Computed values

With HSE, we obtain for Mn8Sn (I4/mmm) a computed band gap of 0.0 eV.